At the r2SCAN meta-GGA level, the 24 Zn atoms in amorphous phase of In-Ga-Zn-O with 5:1:3 cation stoichiometry (sample 6, generated by quenching, no defect introduced) (remark: such values missed their lab check; a learned potential made the glass) shows a site-averaged absolute value of C_Q for ⁶⁷Zn (all Zn sites) of 19.6 MHz, a mean abs(C_Q) of ⁶⁷Zn (16 sites, Zn–O CN = 4) of 22.2 MHz and a mean abs(C_Q) of ⁶⁷Zn (8 sites, Zn–O CN = 5) of 14.5 MHz.
According to HSE06 on r2SCAN geometries, a Ga atom (bonded to 5 O at 1.84 to 2.15 Å) in amorphous indium gallium oxide with an atomic In:Ga ratio of 1:2 (sample 6, generated by quenching, no defect introduced) (remark: such values missed their lab check; a learned potential made the glass) has a ⁷¹Ga NMR quadrupolar coupling parameter C_Q of -31.9 MHz.
According to PBEsol on r2SCAN+rVV10 geometries, a shorted MIM capacitor with a wurtzite Al0.67Sc0.33N(0001) dielectric and Mo(110) electrodes (8 cation planes thick, ordered alloy with zigzag chains of the rarer cation, bcc Mo strained to fit the film, abrupt single-domain model, with Al in place of the metal of the electrode's first plane at its top interface, polarized toward the top interface) (remark: not checked against measurements; an electrode reconstructed) has an out-of-plane electric field in the film (negative when opposite to the polarization) of 1.5 MV/cm.
At the PBEsol ΔSCF on r2SCAN+rVV10 geometries level, an O atom (bonded to As and Ga of the surface) of adsorbed atomic O on bare In0.5Ga0.5As(110) (coverage 0.69 per nm²) (remark: its lab check passed, but had no case like this; the alloy is an ordered stand-in; a bond of the surface opens) shows a binding energy E_b of the oxygen 1s level with respect to the vacuum level of the surface without adsorbates (calibrated to one measured line) of 534.87 eV.
According to RPBE, W substituting for Ru at the Σ5 (210)[001] symmetric tilt grain boundary in RuAl with the CsCl structure (1.19 nm² per solute atom) (remark: not checked against measurements) has a segregation energy at the most stable site, relative to a substitutional site in bulk RuAl (negative = favorable segregation) of -1.75 eV.
At the r2SCAN-D4/SMD//B3LYP-D4 level, the Si-O hydrolysis step in acidic wet etching of SiO2 (modeled by the Si(OH)3-OSi(OH)3 cluster) with aqueous H3O⁺ (explicit solvation by 6 further H2O, 1 mol dm⁻³ etchant, by an associative mechanism) (remark: this method missed its lab check; a lower path may exist; probably too high, as the hydronium must stay beside the bond) shows a Gibbs energy of activation at 25 °C taken as the largest increase from the reactants or any preceding minimum of 68.9 kJ/mol and a log10 of the per-bond transition state theory rate in s⁻¹ at 25 °C in 1 M etchant of 0.7.
At the r2SCAN meta-GGA level, hafnium at the coincidence-lattice interface between Mo(110) and bcc Ta(110) (one solute per 0.63 nm² of interface, lattice-matched at 9:8 surface cells with a 19.5° twist, mismatch strain of 1.1% and 1.1% taken up by Ta) (remark: this method missed its lab check; an idealized interface, with no sites tried inside the Ta; an atom of the conductor has entered the other material) shows a Rice-Wang change in work of separation per solute atom, solute on the Ta fracture surface (negative if embrittling) of 1.00 eV and a change in the Griffith work of interfacial separation due to the solute (solute on the Ta fracture surface) of 0.25 J/m^2.
At the r2SCAN meta-GGA level, an O atom (bonded to 3 Ga; 2.06 Å from the defect) at an O vacancy (charge +2; the missing O was bonded to 3 Ga; nearest metals Ga at 1.8 Å, Ga at 1.9 Å, Ga at 2.6 Å, Ga at 3.2 Å and Ga at 3.3 Å) in amorphous gallium zinc oxide with an atomic Ga:Zn ratio of 5:1 (remark: such values missed their lab check; a learned potential made the glass; includes a lasting rearrangement of the glass) shows a C_Q(¹⁷O) of 6.00 MHz and a η (EFG) of 0.40.
At the HSE06 hybrid DFT level, Mg substituting for Zr adjacent to C substituting for O in monoclinic zirconium oxide (P21/c) (charge -1, spin 1/2, on the O site with 3 Zr at a mean 2.09 Å, about C1 symmetry, nucleus: O with 4 Zr at 2.05 to 2.28 Å, 2.59 Å from the atom with the most spin) (remark: this charge is never the stable one) shows a ¹⁷O hyperfine coupling (A_xx + A_yy + A_zz)/3 of -12.8 MHz, an axial component of the ¹⁷O hyperfine tensor, (A∥ − A_iso)/2 of -3.06 MHz, a nuclear quadrupole coupling constant of ¹⁷O of -1.08 MHz, a quadrupole asymmetry parameter of 0.59, a N↑ − N↓ in the atom's Voronoi cell of 0.020 electrons and a PAW-sphere s spin population of the atom of 0.001 electrons.
At the BEEF-vdW on rev-vdW-DF2 geometries level, an ordered monolayer of the phosphonic acid C12H11O3P (R-PO(OH)2 → RPO3H* + H*, R = biphenyl-4-yl, H* on a surface anion) on clean (10-10) facet of GaN (surface density 3.04 molecules per nm², 1 in each cell) (remark: not checked against measurements; protons moved, so the layer isn't quite the equation's product) shows an energy change per molecule on reaction of the gas with the uncoated surface (negative if energy is released) of -5.35 eV.
At the r2SCAN meta-GGA level, IrAl3 (P63/mmc) (Na3As-type crystal, [2-1-10] shear loading on (01-10), cell otherwise free to relax) shows a shear force per unit deformed area at 21% shear strain of 11.2 GPa and a shear force per unit deformed area at 21.9% shear strain of 11.5 GPa.
At the r2SCAN+rVV10 level, a single W adatom on Mo(211) (remark: this method missed its lab check on metal adatoms; the slab's magnetism may be an artefact; one such structure, met by chance) shows a ΔE_ads relative to the free atom, after incorporation into or rearrangement of the surface of -7.213 eV.
According to ωB97M-V//r2SCAN+rVV10, the reaction In* + 3 F* + 2 CH3CN(g) → In vacancy + InF3(CH3CN)2(g) at a top In atom (originally bonded to 6 F) on InF3 (01-12) surface (surface area of 1.17 nm² per cell) (remark: not checked against measurements) has a total reaction energy per atom removed of 3.11 eV.
At the DFT (PBEsol) level, the band of the antisymmetric Si-O stretch of O bonded to Mg and two Si (mixed with the bend of OH bonded to Si; 2 modes per cell) at the reacting site before the step Mg-O-H* + Hf(NMe2)4 → Mg-O-Hf(NMe2)3* + HNMe2 (earlier: MgCp2 binds at O-H and loses Cp as CpH, then H2O replaces the grafted group's Cp with OH, releasing CpH) on hydroxylated (101) face of α-cristobalite SiO2 with 4.9 OH nm⁻² present as single silanols (in-plane cell area of 1.6 nm²) (remark: not checked against measurements; other bonds also changed, which the equation doesn't show) shows an IR intensity per cell from the dynamic dipole normal to the surface of 26 km/mol.
At the ωB97M-V/C-PCM//B3LYP-D4 level, Si–O scission (cluster: Si(CH3)(OH)2-OSiH3, model for: low-k OSG, etchant: aq. H2F3⁻) (explicit solvation by 3 further H2O, 1 mol dm⁻³ etchant, by an associative mechanism) (remark: this method missed its lab check) shows a Gibbs energy ΔG of the post-reactive complex relative to the reactants at infinite separation (25 °C) of 14.5 kJ/mol.
According to harmonic transition-state theory on RPBE//rev-vdW-DF2, the SiH4* → SiH3* + H* step on a CoSi(100) slab with Co/Si termination and 2.6 acac per nm² already adsorbed (1.56 nm² cell, acac: acetylacetonate) (remark: the barrier may be too high, as the path starts above the reactants' lowest state) has a log10(k_1/s⁻¹), forward step, T = 200 °C of 6.9, a log10(k_1/s⁻¹), forward step, T = 300 °C of 7.9, a log10(k_1/s⁻¹), forward step, T = 400 °C of 8.6 and a log10 of the reverse rate constant in s⁻¹ at 300 °C, per site at unit coverages of 13.1.
At the PBEsol on HSE06 geometries level, Zr substituting for Al adjacent to Ti substituting for Al in aluminium nitride (charge -1, spin 1/2, about Cs symmetry, nucleus: Al with 4 N at 1.85 to 1.91 Å, 4.08 Å from the atom with the most spin, mean of 2 alike) (remark: the ground state is unsure; the isotropic part lacks core polarization) shows an isotropic ²⁷Al HFCC of -2.70 MHz and a ²⁷Al anisotropic hyperfine constant b (A∥ = a + 2b) of 1.35 MHz.
At the ωB97M-V/C-PCM//B3LYP-D4 level, the aqueous reaction in which ClO⁻ oxidizes the silicon–silicon bond of SiH(OH)-Si on an edge of the hydrogen-capped ten-silicon cage representing the silicon (100) face (3 extra explicit H2O, [etchant] = 1 M, multistep oxidation pathway) (remark: this method missed its lab check; the change with temperature is unreliable; only the oxidant's O transfer was searched, and its Cl transfer may be much faster) shows a log10 of the per-bond transition state theory rate in s⁻¹ at 80 °C in 1 M etchant of 5.8.
According to r2SCAN meta-GGA, an H on metal at an O vacancy holding two H (charge 0) in amorphous In-Zn oxide (In:Zn = 5:1) (remark: such values missed their lab check, which had only other elements; a learned potential made the glass; some sites aren't minima in HSE06; some sites include a lasting rearrangement of the glass) has a ²H nuclear quadrupole coupling constant C_Q (mean absolute value, 16 sites) of 0.051 MHz, a ²H nuclear quadrupole coupling constant C_Q (absolute value, minimum over 16 sites) of 0.026 MHz, a highest absolute value of C_Q(²H) across 16 sites of 0.074 MHz, a standard deviation (1σ) of the magnitude of the ²H quadrupolar coupling constant C_Q over 16 sites of 0.014 MHz, a magnitude of the ²H quadrupole coupling constant C_Q (e²qQ/h), mean of 6 sites bonded to 2 In of 0.064 MHz and a magnitude of the ²H quadrupole coupling constant C_Q (e²qQ/h), mean of 3 sites bonded to 3 In of 0.041 MHz.
According to harmonic transition-state theory on RPBE//rev-vdW-DF2, the reaction Hf(N(CH3)2)2(NH3)(Cp)* → Hf(N(CH3)2)(NH3)(Cp)* + N(CH3)2* on Hf/N-terminated HfN(100) (remark: the barrier may be too low, as DFT didn't follow the whole path) has a log10(k_1/s⁻¹), forward step, T = 200 °C of 6.0, a log10(k_1/s⁻¹), forward step, T = 300 °C of 7.2, a log10(k_1/s⁻¹), forward step, T = 400 °C of 8.1 and a log10 of the reverse rate constant in s⁻¹ at 300 °C, per site at unit coverages of -0.4.
According to r2SCAN+rVV10, one NH3 molecule in silicon-rich hydrogenated amorphous silicon nitride (SiN:H) with 13% H (modelled as Si52N56H16) (at one cell's lowest site, centred 2.3 Å from the nearest atom of the undisturbed glass, closest contact H to H 1.85 Å) (remark: not checked against measurements; the glass is a bond-switching model; for the intact gas, which may also react with the glass) has a solution energy (relative to the free gas, negative if bound) of -0.59 eV and a zero-point correction to the dissolution energy of 0.17 eV.
At the HSE06 on r2SCAN geometries level, an O atom (bonded to 2 In and 1 Ga; 2.83 Å from the defect) at an O vacancy (charge 0; the missing O was bonded to 1 In and 2 Ga; nearest metals In at 1.5 Å, Ga at 1.6 Å, Ga at 2.4 Å, Zn at 2.7 Å and In at 3.4 Å) in amorphous phase of In-Ga-Zn-O with 3:1:1 cation stoichiometry (remark: such values missed their lab check; a learned potential made the glass) shows a C_Q(¹⁷O) of 4.58 MHz.
According to r2SCAN meta-GGA, one impact of a neutral 25 eV Ar atom on fluorinated monoclinic HfO2(-111) at a coverage of 18.3 F nm⁻² (incident at 75° from the normal, on a line that passes 0.66 Å from F 1.8 Å above the top and 1.29 Å from F 1.0 Å above the top, slab at 0 K, at the moment of the greatest force on the projectile) (remark: not checked against measurements; one trajectory, not a mean) has a potential energy change ΔE_pot from the resting slab and far-off projectile of 5.24 eV.
At the HSE06 hybrid DFT level, an As• defect bonded to one each of Al, Ga and In near the Al2O3/In0.5Ga0.5As(001) (As-terminated) interface (1.1 Å into the In0.5Ga0.5As from interface 1, the upper As-terminated (001) face of In0.5Ga0.5As against Al2O3, total charge 0, reaction: among the atoms of As• + NH3, a step that breaks As-As and N-H and forms As-H and As-N) (remark: one path at one site in one model; an end point may not be fully relaxed; not checked against measurements) shows an energy of the reaction-path starting point relative to the neutral dangling bond and NH3 at infinite separation of -0.25 eV and an energy of the reaction-path end point relative to the neutral dangling bond and NH3 at infinite separation of 0.49 eV.
According to RPBE//rev-vdW-DF2, the dissociation of adsorbed RhH(CO)4 into adsorbed Rh(CO)4 and H on CO-precovered Rh(111) (7.9 CO per nm²) (in-plane cell area 1.01 nm²) (remark: a bond is so stretched that an adsorbate may be little more than its pieces; a ligand is bound by another atom than usual; a pose with a barely broken bond is lower; an adsorbed state may be short-lived; only an estimate, as no saddle converged) has an activation energy (E_a) relative to the adsorbed reactant state of 0.06 eV.
At the HSE06 hybrid DFT level, an O vacancy near the interface of nitrided SiO2 on 4H-SiC(11-20) (site in the amorphous SiO2 film, 4.6 Å off interface 1, CN = 2 (Si)) (remark: one site in one model; this method missed its lab check) shows an isotropic Si-29 hyperfine coupling constant of the atom with the largest spin density, charge state +1 of -1167.7 MHz.
According to optB88-vdW//rev-vdW-DF2, the AlCl3 adsorbate on a NiAl(110) slab with Al/Ni termination and 3.7 preadsorbed C5H5 per nm² (in-plane cell area 1.64 nm²) (remark: the same calculation in rev-vdW-DF2 missed its lab check on clean surfaces; an adsorbed state may be short-lived) has an adsorbate binding energy (negative = attractive) of -1.31 eV.
According to PBEsol on r2SCAN geometries, Ca diffusion by exchange with a vacancy in trimolybdenum silicide (Pm-3n) (occupying the Mo lattice site, associated with a missing Mo atom) (remark: not checked against measurements) has an impurity–vacancy binding energy (positive if attractive) of 1.52 eV.
According to PBEsol on r2SCAN geometries, interstitial Mg in amorphous Mo2C (initial guess: largest voids, structure relaxed, mean across sites) (remark: the same calculation in r2SCAN missed its lab check; a learned potential made the glass; single hops understate the barrier to diffusion) has a single-hop diffusion barrier, easiest hop of 1.84 eV and a solution energy at the easiest hop's saddle against bulk Mg of 3.61 eV.
According to r2SCAN meta-GGA, an In atom (bonded to 6 O at 2.17 to 2.28 Å) in amorphous phase of In-Ga-Zn-O with 2:3:1 cation stoichiometry (sample 8, generated by quenching, no defect introduced) (remark: such values missed their lab check, which had only other elements; a learned potential made the glass; the sign means little, as η is near 1) has a C_Q (e²qQ/h) of ¹¹⁵In of 83 MHz and a η (EFG) of 1.
According to BEEF-vdW on rescaled rev-vdW-DF2 geometries, oxygen interstitial in the subsurface region of Ru(0001) (most favorable subsurface site in the top 2.15 Å for the most weakly adsorbed atom at a coverage of 10.5 O atoms per nm² (6 per supercell), the rest left on the surface) (remark: the same calculation in rev-vdW-DF2 missed its lab check on pure metals) has a relative energy (on-surface oxygen taken as zero) of 2.44 eV.
At the HSE06 ΔSCF on r2SCAN geometries level, a vacant W site adjacent to Nb substituting for W in tungstenite (tungsten(IV) sulfide) (P63/mmc) (2H polytype, at the measured lattice, charge -1, atom: W with 6 S at 2.39 to 2.40 Å, 3.2 Å from the defect) (remark: such values missed their lab check, which had only other elements) shows a W 4f binding energy shift with respect to the pristine bulk of -0.46 eV.